First-principles data

crystal & space group & case & theory & formation energy from the elements [eV per atom] & experiment \\
\hline
Cs8Pb7HgBr24 & P-1 & - & r2SCAN+rVV10 & -1.44 & - \\
CoNi2CuGa6 & P3m1 & - & r2SCAN meta-GGA & -0.29 & - \\
tetragonal CoNi$_2$Rh$_2$IrPt$_4$ & P4mm & - & DFT (PBEsol) & -0.07 & - \\
Cs3Al2H3F6 & P63/mmc & - & r2SCAN+rVV10 & -2.53 & - \\
tetragonal Ta$_3$Ru$_2$Hg$_2$ & I4/mmm & - & r2SCAN meta-GGA & -0.09 & - \\
cubic K$_6$MgI$_8$ & Fm$\bar{3}$m & - & r2SCAN+rVV10 & -1.58 & - \\
tetragonal CaMg$_{30}$CrO$_{32}$ & P4/mmm & - & r2SCAN+U & -2.99 & - \\
orthorhombic Na$_2$LiAgO$_2$ & Ibam & - & r2SCAN meta-GGA & -1.22 & - \\
BeCo3Al8O16 & P63mc & - & r2SCAN+U & -2.95 & - \\
Mn5Sc3Ti4O16 & P2/m & - & r2SCAN meta-GGA & -2.92 & - \\
orthorhombic Ca$_2$IrPd$_7$Al$_2$ & Pmmm & - & r2SCAN meta-GGA & -0.61 & - \\
Na2B5C2N3 & C2221 & - & r2SCAN meta-GGA & -0.80 & - \\
monoclinic MgCdAuI$_5$ & C2/m & - & r2SCANh & -0.76 & - \\
Zr4Mn3Fe2Ni2Ru & Amm2 & - & r2SCAN meta-GGA & -0.26 & - \\
hexagonal SrNi & P6$_3$/mmc & spin-restricted & r2SCAN+rVV10 & -0.01 & - \\
rhombohedral Y$_3$Pt$_4$ & R$\bar{3}$ & - & MS2 & -1.13 & - \\
rhombohedral WAsS & R$\bar{3}$m & - & vdW-DF-cx & -0.37 & - \\
orthorhombic rubidium trichlorostannate & Pnma & - & DFT (PBEsol) & -1.46 & - \\
tetragonal NaHf$_2$Al$_7$Si & P4/nmm & - & r2SCAN meta-GGA & -0.35 & - \\
Cs2PrTe2I & P-3m1 & - & r2SCAN meta-GGA & -1.69 & - \\
tetragonal Sr$_2$In$_2$Ta$_3$O$_{10}$ & I4/mmm & - & r2SCAN+rVV10 & -2.88 & - \\
tetragonal Y$_3$Si$_2$ & P4/mbm & - & r2SCAN meta-GGA & -0.78 & - \\
trigonal CsScPt$_3$ & P$\bar{3}$m1 & - & r2SCAN+rVV10 & -0.62 & - \\
BeAl2O4 & Fd-3m & - & DFT (PBEsol) & -2.98 & BeAl2O4 (chrysoberyl, Pnma): formation enthalpy = -2298.5 kJ/mol (298 K) \\